DFT results

Within rev-vdW-DF2, the reaction Ti(CH3C(CH2)CH3)(N(CH3)2)2Cl* → Ti(N(CH3)2)2Cl* + CH3C(CH2)CH3* on Al-terminated Al3Ti(110) is found to have a Ti-C distance in the transition state (breaking bond) of 4.08 Å, a magnitude of the transition state's imaginary frequency (rigid slab) of 67 cm-1, a net Bader charge on the adsorbate in the transition state of -2.17 e and a zero-point correction to the forward barrier of -0.05 eV.

Ti(C6H6)(NH2)(ads) → Ti(NH2)(ads) + C6H6(ads) on mixed-terminated (N/Ti) TiN(100) was studied in rev-vdW-DF2, where its Ti-C distance in the transition state (breaking bond) equals 3.14 Å, its magnitude of the transition state's imaginary frequency (rigid slab) equals 55 cm-1, its net Bader charge on the adsorbate in the transition state equals 0.15 e and its zero-point correction to the forward barrier equals 0.00 eV.